DFT results

crystal	case	functional	remark	tail tilt ⟨θ⟩ from the surface normal [degrees]
bare Mo(110)	ordered monolayer of the phosphonic acid C11H25O4P (R-PO(OH)2 → RPO3H* + ½ H2, R = 11-hydroxyundecyl), 4.09 molecules per nm², 2 per cell	rev-vdW-DF2	this kind of calculation missed its lab check; such tilts were far too large	46
unfunctionalized TiN(100)	ordered monolayer of the phosphonic acid C4H11O3P (R-PO(OH)2 → RPO3H* + ½ H2, R = butyl), 3.2 molecules/nm², 2 per cell	rev-vdW-DF2	this kind of calculation missed its lab check; such tilts were far too large	66